compound, space group, method, result
Rb₂TlPaTe₄, "P2/m, #10", r2SCAN+rVV10 shifted to the HSE06 gap, "refractive index (589 nm, nearly ⊥ ab plane) 2.70; refractive index for 589 nm light polarised parallel to the b-axis 3.43; n (λ = 589 nm, E at 7° to a) 3.69"
Sn₄As₃Se, "Cmmm, #65", r2SCAN+rVV10, average Bader charge of Sn 0.78 e; average Bader charge of As -0.76 e; average Bader charge of Se -0.85 e
MgCu₂Zn₄, "I4/mmm, #139", DFT (r2SCAN), average Bader volume of Mg 6.3 Å3; average Bader volume of Cu 13.7 Å3; average Bader volume of Zn 16.4 Å3
La₃SiN, "P4/mbm, #127", r2SCAN+rVV10, EFG tensor eigenvalue Vzz for Si 2.67 ×10²¹ V/m²; EFG asymmetry parameter η at the Si site 0.12; EFG tensor eigenvalue Vzz for N 0.69 ×10²¹ V/m²; EFG asymmetry parameter η at the N site 0.00; modulus of the nitrogen nuclear quadrupole coupling e²Qq/h 0.342 MHz; highest nuclear quadrupole resonance frequency of nitrogen 0.256 MHz
Rb2NbBr2Cl4, I4/mmm, r2SCAN+rVV10, Nb atomic magnetic moment μ(Nb) 0.63 Bohr magnetons
SrEuAuBi, "F4̄3m, #216", r2SCAN+rVV10, net spin moment 1.75 Bohr magnetons per atom
BaEr2CoO5, Immm, r2SCAN+U, conduction-band effective mass 0.75 m_e
La2Pd3InGa4, P-4m2, DFT (r2SCAN), intensity reflection coefficient at 450 nm 47 %; intensity reflection coefficient at 550 nm 54 %; intensity reflection coefficient at 633 nm 56 %; intensity reflection coefficient at 650 nm 57 %
Ba₂ScCl₇, "P2₁/c, #14", r2SCAN+rVV10, computed minimum direct band gap 4.01 eV
TiFe4Sn, F-43m, DFT (r2SCAN), computed Eg^SOC 0.00 eV
CsSnPO₄, "Pnma, #62", DFT (r2SCAN), electron occupation of the 5p subshell per cesium atom 6.0; DOS-weighted average of E − E_VBM over occupied Cs 5p states -7.25 eV; electron occupation of the 5s subshell per tin atom 1.6; DOS-weighted average of E − E_VBM over occupied Sn 5s states -3.73 eV; electron occupation of the 5p subshell per tin atom 1.2; DOS-weighted average of E − E_VBM over occupied Sn 5p states -3.23 eV
Cu₂CoSiO₅, "C2/m, #12", r2SCAN+U, electron occupation of the 2p subshell per oxygen atom 5.2; DOS-weighted average of E − E_VBM over occupied O 2p states -4.36 eV
RbUOS₂, "P2₁/m, #11", r2SCAN+rVV10 shifted to the HSE06 gap, long-wavelength index of refraction 2.03; high-frequency dielectric constant 4.11; n at 589 nm 2.10; double refraction at long wavelengths 0.238; birefringence (λ = 589 nm) 0.285; reciprocal dispersive power 20
RbLiCdCl4, P21/m, r2SCAN+rVV10, mean atomic volume 25.0 Å³ per atom
Sc₂InGe, "P2₁/m, #11", DFT (r2SCAN), volume-normalised absorption cross-section of a small spherical particle in water over 400–700 nm 15 μm²/μm³; volume-normalised absorption cross-section of a small spherical particle in water over 700–1350 nm 7.9 μm²/μm³
Y3N2S, P63/mmc, DFT (r2SCAN), average Bader charge of Y 1.84 e; average Bader charge of N -2.03 e; average Bader charge of S -1.47 e
C₁₄H₁₈N₄O₄, "P2₁/c, #14", r2SCAN+rVV10, conduction-band effective mass 9.60 m_e
Sc₄Ru₃Ag, "R3̄m, #166", DFT (r2SCAN), DOS(EF) 0.41 per eV per atom
PoSe, "P1, #1", r2SCAN+rVV10, mean atomic volume 31.0 Å³ per atom
Ir3S4, C2/m, DFT (r2SCAN), worst-axis ρ0λ 89.4 ×10⁻¹⁶ Ω m²
Sc₃FeSi₃, "C2/m, #12", DFT (r2SCAN), DOS(EF) 0.46 per eV per atom
CsRa₂Nb₃O₁₀, "P4/mmm, #123", DFT (r2SCAN), energy above hull (E_hull) 9 meV atom⁻¹; cohesive energy per atom 6.19 eV/atom; density 6.60 g/cm³; E_form (SOC) -2.985 eV/atom
MgWPd₆, "P4/mmm, #123", DFT (r2SCAN), unscreened free-electron (Drude) plasma energy 2.40 eV; minimum unscreened ħω_p over polarizations 1.73 eV; total solar absorptance of an opaque surface 37 %; visible light transmittance of a 10 nm film 12 %; absorptive part ε2 of the interband dielectric function averaged from 800 to 2500 nm 47
ZrNi₄Al₂, "P2₁/m, #11", DFT (r2SCAN), ε2^inter(0.5 eV) 68; ε2^inter(0.75 eV) 46; ε2^inter(1 eV) 36; ε2^inter(1.25 eV) 31; ε2^inter(1.5 eV) 24; ε2^inter(2 eV) 19